Within r²SCAN, La$_{3}$Au$_{3}$In$_{8}$ [C2/m, #12] is found to have a D(E$_{F}$) with spin-orbit interaction of 0.40 per eV per atom.

Within r²SCAN, Ca$_{5}$Au$_{10}$Cd$_{2}$ [Cmce, #64] is found to have a V$_{zz}$ at the Cd nucleus of 3.87 ×10²¹ V/m² and a η of the EFG at Cd of 0.11.